DFT results

Q: What does PW91 give for the (100) surface of CaGa (space group Cmcm) (5.9 Å film) (remark: doubtful: it includes the strain energy of another functional's geometry)?
A: The γ_surf is 0.8 J m⁻².

Task: estimate the DFT (PBEsol) result for half-Heusler ScAuSn (110) (space group F-43m, cubic) (6.8 Å thick layer).
Answer: γ_surf 1.5 J m⁻²

Task: estimate the DFT (PBE) result for In4GaSb5 (100) (space group I-4m2, tetragonal) (4.6 Å thick layer).
Answer: γ_surf 0.3 J m⁻²

Q: What does r2SCAN meta-GGA give for MgCdS2 (11-20) (space group P3m1, trigonal) (8.2 Å thick layer)?
A: The γ_surf is 0.5 J m⁻².

Task: estimate the PBE+D3(BJ) result for the (11-20) surface of Ga2Al3As4Sb (space group R3m) (8.3 Å film) (remark: doubtful: it includes the strain energy of another functional's geometry).
Answer: γ_surf 0.8 J m⁻²

Q: What does DFT (PBEsol) give for the (100) surface of AlPO4 (aluminum phosphate) (space group I-4, tetragonal) (7.6 Å thick layer)?
A: The γ_surf is 1.2 J m⁻².

Task: estimate the DFT-LDA result for the (11-20) surface of Pb2SSe (space group R-3m) (8.6 Å film) (remark: doubtful: it includes the strain energy of another functional's geometry).
Answer: γ_surf 0.5 J m⁻²

Q: What does DFT (PBE) give for In2Al3P5 (100) (space group Imm2, orthorhombic) (6.0 Å thick layer) (remark: doubtful: it includes the strain energy of another functional's geometry)?
A: The γ_surf is 0.8 J m⁻².

Q: What does DFT-LDA give for beta-silicon nitride (0001) (space group P6_3/m, hexagonal) (7.3 Å thick layer) (remark: doubtful: it includes the strain energy of another functional's geometry)?
A: The γ_surf is 3.1 J m⁻².
When Si3N4 (phase not stated) is measured, the mean surface energy is 1.8 J/m² (clean powder surface).

Task: estimate the MACE-MPA-0 (machine-learned potential) result for the (100) surface of Ti2Mo2CN3 (space group Imm2) (7.2 Å film).
Answer: γ_surf 2.1 J m⁻²

Task: estimate the EAM (force field) result for the (100) surface of Co4Pt2Ni (space group C2/m) (4.2 Å film).
Answer: γ_surf 2.5 J m⁻²

Task: estimate the DFT-LDA result for Al2PAs (11-20) (space group R3m, rhombohedral) (5.9 Å thick layer) (remark: doubtful: it includes the strain energy of another functional's geometry).
Answer: γ_surf 1.0 J m⁻²

Q: What does PET-OMat-S (machine-learned potential) give for CoAuIn2Al2 (11-20) (space group R-3m, rhombohedral) (8.4 Å thick layer)?
A: The γ_surf is 0.9 J m⁻².

Task: estimate the PET-OMat-S (machine-learned potential) result for CoNiSi4 (100) (space group C2/m, monoclinic) (12.3 Å thick layer).
Answer: γ_surf 1.3 J m⁻²

Task: estimate the DFT (PBE) result for the (100) surface of AlSb (aluminum antimonide) (space group I-4m2, tetragonal) (13.7 Å thick layer).
Answer: γ_surf 0.4 J m⁻²

Q: What does PET-OMat-S (machine-learned potential) give for EuSnN2 (11-20) (space group P3m1, trigonal) (3.8 Å thick layer)?
A: The γ_surf is 0.6 J m⁻².

Task: estimate the PET-OMAD-S (machine-learned potential) result for InAlGaAs3 (110) (space group C222_1, orthorhombic) (5.5 Å thick layer).
Answer: γ_surf 0.9 J m⁻²

Task: estimate the DFT (PBEsol) result for wurtzite magnesium telluride (10-10) (15.8 Å thick layer).
Answer: γ_surf 0.3 J m⁻²

Task: estimate the DFT (PBEsol) result for BiNbTe4 (110) (space group Imma, orthorhombic) (11.4 Å thick layer).
Answer: γ_surf 0.2 J m⁻²

Q: What does SevenNet-0 (machine-learned potential) give for AuTl2 (101) (space group I4/mcm, tetragonal) (11.4 Å thick layer)?
A: The γ_surf is 0.2 J m⁻².

Q: What does DFT (PBE) give for Cd3ZnO4 (010) (space group C2/m, monoclinic) (8.2 Å thick layer)?
A: The γ_surf is 1.1 J m⁻².

Q: What does r2SCAN meta-GGA give for the (100) surface of CoFe (space group Cmmm) (9.9 Å film) (remark: doubtful: it includes the strain energy of another functional's geometry)?
A: The γ_surf is 2.8 J m⁻².

Q: What does r2SCAN meta-GGA give for the (11-20) surface of niccolite (nickel arsenide) (7.2 Å thick layer) (remark: doubtful: it includes the strain energy of another functional's geometry)?
A: The γ_surf is 1.0 J m⁻².

Task: estimate the DFT (PBE) result for PtNiGeSi (010) (space group Pmc2_1, orthorhombic) (17.7 Å thick layer) (remark: doubtful: it includes the strain energy of another functional's geometry).
Answer: γ_surf 1.7 J m⁻²